Calculated properties

Calculations on AlAu2Mg2 (space group P4/mbm) with DFT-r2SCAN yield an electric field gradient (EFG) V_zz at gold nuclei of 7.57 ×10²¹ V/m² and an electric field gradient asymmetry η at the gold nucleus of 0.03.
With r2SCAN with spin–orbit coupling, we obtain for YFeNi4 (space group Cmmm) a m_orb(Y) for M ∥ c of -0.007 μB, a m_orb(Fe) for M ∥ c of 0.057 μB, an Y orbital magnetic moment (spin quantization axis along a) of -0.007 μB and a Fe orbital magnetic moment (spin quantization axis along a) of 0.048 μB.
With DFT-r2SCAN, we obtain for ordered Ga0.125Al0.875N (space group Cm) (remark: signs depend on the cell's orientation) a SHG coefficient d11 of 2.49 pm/V, a SHG coefficient d32 of 0.34 pm/V, a SHG coefficient d13 of 0.32 pm/V, a SHG coefficient d33 of -0.31 pm/V, a SHG coefficient d12 of 0.30 pm/V and a SHG coefficient d31 of 0.01 pm/V.
With r2SCAN+rVV10, we obtain for HgAgKSe2 (space group C2/m) an electric field gradient (EFG) V_zz at mercury nuclei of 47.4 ×10²¹ V/m², an electric field gradient asymmetry η at the mercury nucleus of 0.35, a Hg NQCC (absolute value) of 443 MHz and a maximum mercury nuclear quadrupole resonance (NQR) frequency of 226 MHz.
With DFT-r2SCAN, we obtain for Sc6SiBi2 (space group P-62m) a Curie transition temperature of 185 K, a mean-field transition temperature T_MF of 376 K and a bandwidth of spin-wave excitations of 517 meV.
With DFT-r2SCAN, we obtain for ScTi2ZnN (space group P4/mmm) an antiferromagnetic ordering temperature of 49 K and a Weiss constant θ of -3.5 K.
Calculations on chromium metaphosphate (CrP3O9) (space group P21/c) (at T = 600 K) with r2SCAN+U yield a frequency ω at which the normalized cumulative κ_L reaches 50% of 61 cm-1 and a frequency ω at which the normalized cumulative κ_L reaches 90% of 323 cm-1.
With r2SCAN+rVV10, we obtain for the Mg-terminated MgB2(0001) (aluminium diboride structure)–Al(111) interface an angle of contact of 32 deg.
Calculations on La4Ca3O9 (space group R3) with GW (G0W0 from r2SCAN) yield a calculated lowest direct bandgap of 5.41 eV, a calculated electronic band gap E_g with SOC included of 5.39 eV and a calculated SOC-corrected minimum direct gap of 5.39 eV.
With DFT-r2SCAN, we obtain for IrV2Nb (space group P42/mmc) an electric field gradient (EFG) V_zz at iridium nuclei of -3.04 ×10²¹ V/m², an electric field gradient asymmetry η at the iridium nucleus of 0.14, an Ir NQCC (absolute value) of 59.9 MHz and a maximum iridium nuclear quadrupole resonance (NQR) frequency of 30.1 MHz.
With r2SCAN+rVV10 with HSE06 band edges, we obtain for the FeS2(100)/AlGaAs2(001) [zincblende (100)] interface (remark: this method missed its lab check) a VBM of FeS2 relative to AlGaAs2 of -1.23 eV and a CBM of FeS2 relative to AlGaAs2 of -0.74 eV.
Calculations on TlCuZrSe3 (space group Cmcm) with GW (G0W0 from r2SCAN) yield a calculated bandgap of 1.10 eV.
With DFT-r2SCAN, we obtain for IrFeTi6 (space group I4/mmm) an electric field gradient (EFG) V_zz at iridium nuclei of -10.1 ×10²¹ V/m², an electric field gradient asymmetry η at the iridium nucleus of 0.00, an Ir NQCC (absolute value) of 200 MHz and a maximum iridium nuclear quadrupole resonance (NQR) frequency of 99.9 MHz.
With DFT-r2SCAN, we obtain for LaTiIr2Zn (space group I-4m2) an electric field gradient (EFG) V_zz at iridium nuclei of -23.1 ×10²¹ V/m², an electric field gradient asymmetry η at the iridium nucleus of 0.57, an Ir NQCC (absolute value) of 455 MHz and a maximum iridium nuclear quadrupole resonance (NQR) frequency of 240 MHz.
With DFT-r2SCAN, we obtain for melt-quenched amorphous Fe0.71Mo0.11B0.18 (remark: a learned potential made the glass; the density missed its lab check) a mean coordination by solid-angle shells of 12.210 and a mean bond length by solid-angle shells of 2.515 Å.
Calculations on C36H28N2NiO2 (space group P-1) with r2SCAN+rVV10 shifted to the HSE06 gap yield a direct absorption edge (α = 10 μm⁻¹) of 3.49 eV.